With PBEsol on r2SCAN geometries, we obtain for an added Al atom in organosilicate glass (SiCOH), methyl-to-silicon ratio 2:3 (in the 0 charge state, mean over the most stable site of each cell) (remark: not checked against measurements; the glass is a bond-switching model) an E_sol (ref. bulk Al) of 2.37 eV and an E_sol (ref. free Al atom) of -1.44 eV.